Calculated properties

Task: estimate the r2SCAN+rVV10 result for the reaction Mo(CO)6 → Mo(CO)5* + CO (neutral ligand's displacement) on hydroxylated monoclinic HfO2(-111), with 2.3 terminal OH and 2.3 bridging OH per nm² (1.31 nm² cell) (remark: not checked against measurements; a more strongly bound state lies off this path; the barrier may be largely the molecule's release from another site).
Answer: surface reaction barrier from the adsorbed reactant, E_act 1.16 eV and overall kinetic barrier for reaction and desorption (largest cumulative climb between any state and a later one) 1.16 eV

Q: What does HISS give for a C vacancy near the interface of SiO2 on 4H-SiC(1-100) (5.6 Å into the 4H-SiC from interface 1, at a site bonded to 4 Si) (remark: one site in one model; not converged with the cell's size; an unsure charge correction; the same calculation in HSE06 missed its lab check)?
A: The defect level (0/-3) above EV of 4H-SiC is 2.80 eV and the defect level (-3/-4) above EV of 4H-SiC is 3.01 eV.

Task: estimate the r2SCAN+rVV10 result for Rh6 cluster on Cu(100) (lowest heaped or upright form) (remark: the program warned about an electronic state).
Answer: closest Rh···Rh contact within the cluster 2.45 Å, shortest adsorbate–Cu(surface) distance 2.48 Å, Q_Bader of the cluster -0.74 e, ms of the cluster (Hirshfeld, net) 5.8 μ_B and adhesion energy relative to the free cluster frozen in its supported geometry (positive = bound) 13.37 eV

Task: estimate the r2SCAN+rVV10//rev-vdW-DF2 result for the elementary step CH3C(O)CHCHCHCH* + O* → CH3C(O)CHCHCHC* + OH* on Ru(0001) (remark: not checked against measurements).
Answer: ΔEr (each adsorbed species calculated separately) 0.43 eV

Task: estimate the r2SCAN+rVV10 result for Ga(NMe2)3 adsorbed on hydroxylated bixbyite In2O3(111), with 3.4 bridging OH per nm² (coverage 0.56 per nm², intact) (remark: a bond of the surface opens).
Answer: deformation energy of the substrate 1.49 eV, distortion energy of the adsorbate, E_dist,ads 1.87 eV, interaction energy of adsorbate and substrate frozen in their adsorbed geometries -6.36 eV and Ec^nl contribution to E_ads -0.82 eV

Q: What does scalar-relativistic r2SCAN give for an isolated neutral Ta–Bi atom pair (lowest electronic state found, the interaction energy over the bare nuclei's repulsion) (remark: not checked against measurements)?
A: The Coulomb screening function at an internuclear distance of 0.45 Å is 0.0411, the Coulomb screening function at an internuclear distance of 0.5 Å is 0.0318, the Coulomb screening function at an internuclear distance of 0.6 Å is 0.0197, the Coulomb screening function at an internuclear distance of 0.7 Å is 0.0128, the Coulomb screening function at an internuclear distance of 0.8 Å is 0.00851 and the Coulomb screening function at an internuclear distance of 0.9 Å is 0.00580.

Q: What does harmonic transition-state theory on r2SCAN+rVV10//rev-vdW-DF2 give for the elementary step AlFI2* + * → AlFI* + I* on Al3Ta(110) with Al termination (remark: the same calculation in rev-vdW-DF2 missed its lab check on barriers)?
A: The log10(kf/s⁻¹) at 200 °C is 6.7, the log10(kf/s⁻¹) at 300 °C is 7.7, the log10(kf/s⁻¹) at 400 °C is 8.4, the log10 of the reverse reaction rate per site in s⁻¹ at unit coverages and 300 °C is 12.2 and the log10 of the reaction probability per incident gas molecule at 300 °C is 0.0.

Q: What does rev-vdW-DF2 give for the I-transfer step from adsorbed MoOI to the Mo(111) surface, MoOI* → MoO* + I* (remark: this method missed its lab check)?
A: The activation energy from the adsorbed reactant is 0.54 eV.

Task: estimate the r2SCAN+rVV10 result for the reaction GeH3* + H* → GeH2* + H2(g) (elimination from an adsorbed fragment; the group's H leaves with the other site's H) at the two atoms of one dimer (Ge-GeH3 and Ge-H) on 2×1-reconstructed Si(001), otherwise H-terminated (2.36 nm² cell) (remark: not checked against measurements; may be too high, as the path was followed without spin; the path's product lies well above the lowest).
Answer: Ea,rev (from adsorbed products) 0.03 eV and overall kinetic barrier for reaction and desorption (largest cumulative climb between any state and a later one) 2.22 eV

Q: What does PBEsol ΔSCF on r2SCAN+rVV10 geometries give for a C atom (in CH2O; bonded to 2 H and O, and to O of the surface) of reacted HCHO (inserted into a surface Si-O bond) on amorphous SiO2 with 4.1 OH groups/nm² (coverage 0.69 per nm²) (remark: its lab check passed, but had no case like this; one small patch, and a learned potential made the glass; the surface is metastable, as it has a lower form; other products may be lower)?
A: The C 1s core-level binding energy (CLBE, from the surface's pre-adsorption vacuum level, aligned to one measured peak) is 294.22 eV.

Q: What does HSE06 on r2SCAN geometries give for a Zn atom (bonded to 4 O; to 5 O without the defect; 3.37 Å from the defect) at an O vacancy holding two H (charge 0; as two H on metals; the missing O was bonded to 1 Ga and 2 Zn; nearest metals Zn at 1.7 Å, Ga at 2.2 Å, Zn at 2.6 Å, Zn at 3.3 Å and Ga at 3.7 Å) in underdense amorphous InGaZnO4 of density 5.53 g/cm³ (remark: such values missed their lab check; a learned potential made the glass; includes a lasting rearrangement of the glass)?
A: The C_Q(⁶⁷Zn) is -23.4 MHz.

Q: What does CCSD(T)//PBE0-D3(BJ) give for the gas-phase reaction Pt(CH3)2(cod) → Pt(cod) + C2H6 (cod: 1,5-cyclooctadiene) (remark: not checked against measurements)?
A: The ΔHr(T = 298 K) is 177.1 kJ mol⁻¹.

Task: estimate the ωB97M-V//ωB97X-D3(BJ) result for the gas-phase dissociative ionization e⁻ + SiMe(NC4H8) → Si(NC4H8)⁺ + CH3 + 2 e⁻ (ligand: pyrrolidino) (remark: not checked against measurements).
Answer: thermochemical reaction threshold ΔE(0 K) 9.26 eV

Q: What does optB86b-vdW on r2SCAN geometries give for vacancy-mediated cobalt diffusion in tantalum metal (Im-3m) (on Ta's site, paired with a vacancy of Ta) (remark: not checked against measurements)?
A: The Em (3D) is 1.51 eV, the highest saddle-point energy for solute jumps, relative to the most stable solute–vacancy pair is 1.51 eV and the Eb(solute–vacancy), with Eb > 0 for attraction is 0.39 eV.

Task: estimate the r2SCAN+rVV10 result for one Pt atom on free-standing monolayer h-BN with a single B vacancy whose 3 rim atoms are replaced by O (where it lands, in a periodic sheet of 71 atoms).
Answer: energy of the highest occupied state referenced to the atom-side vacuum level -5.42 eV and energy of the lowest unoccupied state referenced to the atom-side vacuum level -3.26 eV

Task: estimate the scalar-relativistic Hartree-Fock result for an isolated pair of neutral Tc and Pt atoms (lowest electronic state found, spin-unrestricted) (remark: unlike r2SCAN's).
Answer: net number of unpaired electrons at 0.6 Å 5, net number of unpaired electrons at 1 Å 5 and net number of unpaired electrons at 1.2 Å 3

Task: estimate the r2SCAN+rVV10 result for Ge-substituted Hf0.5Zr0.5O2 (monoclinic, P21/c) with a Ge cation fraction of 6.25% (clamped to the polar phase's (111) plane at +3% biaxial strain, in its own lowest orientation, one quasi-random Hf15Zr15Ge2O64 cell) (remark: not checked against measurements).
Answer: calculated energy band gap (counting any defect levels) 4.1 eV

Task: estimate the r²SCAN result for one extra Mg atom in porous carbon-doped silicon oxide (SiCOH) with two methyl groups for each three Si (charge 0, mean over cells' lowest sites) (remark: this method missed its lab check; the glass is a bond-switching model).
Answer: distance from Mg to its nearest neighbor 1.78 Å

Task: estimate the r2SCAN+rVV10 result for the etch step *AlBr + *Br → AlBr2(g) (the Al is an adatom, and takes Br from the terrace) on RuAl(110) surface carrying 4.0 Br atoms per nm² on its terrace (1.00 nm² cell) (remark: not checked against measurements; other bonds change too; r2SCAN+rVV10's magnetism here may be an artefact; the open-shell product is less sure).
Answer: ΔEr for forming the separated products 4.39 eV, E_des(product) 4.28 eV and desorption energy of the gas-phase product from its most stable adsorbed configuration found 3.94 eV

Q: What does r2SCAN+rVV10 give for Si(111), with one Cl on each top Si atom, after adsorbing 1.7 Cl per nm² (1.15 nm² cell) (remark: a rebuilt layer, which a real surface needn't reach; from a provisional projection)?
A: The mean ICOHP before the modification step for the back bonds to silicon that remain intact, at a lifted surface silicon atom bonded to 1 of the added chlorine atoms is -5.52 eV and the avg. ICOHP, intact back bonds to Si (modified surface, lifted surface Si bonded to 1 added Cl) is -5.15 eV.

Task: estimate the ωB97M-V/SMD//B3LYP-D4 result for Si–H bond cleavage in SiF3-H by OH⁻ in aqueous solution (3 further explicit waters, etchant at 1 mol/L, associative path) (remark: this method missed its lab check; no saddle was found, so a constrained structure stands in for it).
Answer: ΔEel(separated reactants → TS1, Si–O formation + H transfer) -16.2 kJ mol⁻¹

Task: estimate the scalar-relativistic ωB97M-V result for an isolated neutral Kr–Hf atom pair (lowest electronic state found, relative to the separate atoms) (remark: not checked against measurements).
Answer: interaction potential at an internuclear distance of 0.8 Å 538.6 eV, interaction potential at an internuclear distance of 0.9 Å 336.9 eV and interaction potential at an internuclear distance of 1 Å 216.5 eV

Q: What does DFT-LDA give for Y/Cl co-substituted anatase TiO2 with 2 Y on the Ti sublattice and 2 Cl on the O sublattice per 8 f.u. (lowest arrangement found, stress-free, space group P-1, the ideal anatase cell's axes a ≤ b) (remark: not checked against measurements; functionals give different forms of the anatase cell)?
A: The a-axis lattice constant is 3.812 Å, the b-axis length is 3.886 Å, the c-axis lattice constant is 10.536 Å, the Vf.u. is 38.56 Å³ and the largest departure of a unit-cell angle from 90° is 6.4 deg.

Q: What does r2SCAN+rVV10 give for P21/c HfO2 with 3.12% of the cations replaced by Mg, charge-balanced by O vacancies at 1.56% site concentration (clamped to the polar phase's (001) plane at 0% biaxial strain, in its own lowest orientation, one quasi-random Hf31MgO63 cell)?
A: The average Born effective charge of Mg is 2.27 e, the average Born effective charge of Hf is 5.10 e and the average Born effective charge of O is -2.55 e.

Q: What does rev-vdW-DF2 give for Rh_6 cluster adsorbed on a freestanding MoS2 monolayer with a top-side S vacancy concentration of 1/16 (lowest form found, unreacted with the surface) (remark: the same calculation in r2SCAN+rVV10 missed its lab check; rests on an intact structure that is metastable against reacting with the surface; the program warned about an electronic state)?
A: The E_form per atom (vs. bulk metal) is 1.65 eV and the Eb/n relative to isolated gas-phase atoms (positive = bound) is 4.46 eV.

Q: What does r²SCAN give for an O atom (bonded to 2 In, 1 Ga and 1 Zn; 3.84 Å from the defect) at an O vacancy (charge +2; the missing O was bonded to 3 In and 1 Ga; nearest metals Ga at 2.2 Å, In at 2.3 Å, In at 2.4 Å, In at 2.5 Å and Zn at 3.2 Å) in non-crystalline In–Ga–Zn oxide with [In]:[Ga]:[Zn] = 3:1:2 (remark: such values missed their lab check; a learned potential made the glass)?
A: The ¹⁷O quadrupolar coupling constant C_Q is -2.16 MHz and the EFG tensor asymmetry is 0.44.

Task: estimate the LAK on r2SCAN geometries result for SiGe (F-43m) with Sb on 6.25% of the Si sites (1.5×10²¹ cm⁻³) (ordered alloy, periodic array of neutral dopants, at the undoped r2SCAN lattice, no spin-orbit coupling) (remark: not checked against measurements).
Answer: doping-induced valence band edge shift (aligned at the host cores) -0.072 eV, band-unfolding weight of the VBM state 98 %, VBM weight on Sb 5.7 %, ΔEC on doping (host-core aligned) -0.108 eV, conduction-band-edge spectral weight after doping 97 % and CBM weight on Sb 8.7 %

Task: estimate the scalar-relativistic MP2 result for an isolated pair of neutral F and Sc atoms (lowest electronic state found, relative to the separate atoms) (remark: not checked against measurements).
Answer: interaction potential at an internuclear distance of 0.4 Å 864.5 eV, interaction potential at an internuclear distance of 0.45 Å 641.8 eV, interaction potential at an internuclear distance of 0.5 Å 472.4 eV, interaction potential at an internuclear distance of 0.6 Å 253.5 eV, interaction potential at an internuclear distance of 0.7 Å 139.9 eV and interaction potential at an internuclear distance of 0.8 Å 80.45 eV

Q: What does RPBE//rev-vdW-DF2 give for SiH2Cl* ⟶ SiHCl* + H* at the Ni-terminated (100) facet of δ-phase Ni2Si (lattice constants b < a < c)?
A: The activation energy from the adsorbed reactant is 0.28 eV.

Task: estimate the DD-PBE0 on HSE06 geometries result for boron substituting for silicon neighboring the hydrogen interstitial in 4H-carborundum (P6_3mc) (4H polytype, charge -1, spin 1/2, on the hexagonal site of Si, about C3v symmetry, nucleus: Si with 4 C at 1.88 to 1.89 Å, 4.77 Å from the atom with the most spin, mean of 3 alike) (remark: the isotropic part lacks core polarization).
Answer: isotropic ²⁹Si hyperfine parameter A_iso -10.6 MHz and anisotropic part b of the silicon-29 hyperfine interaction (where A∥ = a + 2b) 0.09 MHz

Task: estimate the r2SCAN-D4//ωB97X-D3(BJ) result for the gas-phase dissociation SiMe3(SH) → SiMe3 + SH (remark: not checked against measurements).
Answer: bond dissociation energy D_0 3.87 eV

Task: estimate the RPBE//rev-vdW-DF2 result for CHCHCHC* → CCHCHC* + H* on Al/Ir-terminated IrAl(110).
Answer: activation energy from the adsorbed reactant 0.45 eV